According to HSE06, Cs3SeO4H in P-43m (in the unit cell of Cs3SO4H) has a calculated minimum direct band gap of 3.927 eV.

At the HISS level, Al5P2As3 in Cm shows a calculated minimum direct band gap of 2.849 eV.

At the HSE03 level, MgBeGeSiAs4 in I-4 (on the lattice of MnBeGeSiAs4) shows a calculated minimum direct band gap of 1.664 eV.

At the GW (G0W0 from r2SCAN) level, Ba2CuAgCd2S5 in Cm ((001)-plane biaxial strain: +2.25%) shows a calculated minimum direct band gap of 1.760 eV.